Computed values

Compound & Space group & Method & Result \\
\hline
TaTiMo2 intermetallic & Cmmm & optB88-vdW & density of states within about 0.2 eV of the Fermi energy 1.103 states/eV per atom; mean Fermi speed 4.131 10⁵ m/s \\
YHSe2 & Pmn21 & r²SCAN+D3(BJ) & hole effective mass (harmonic mean over directions) 0.542 m0 \\
AuAt & F-43m & r2SCAN & mass density 9.200 g/cm^3; mean NN distance 2.879 Å; lattice parameter a 6.648 Å; average Au-site bond length (4 nearest neighbors) 2.879 Å \\
tin germanide (SnGe3) & Cm & PET-OMAD-S (machine-learned potential) & V/N 25.7 Å3/atom \\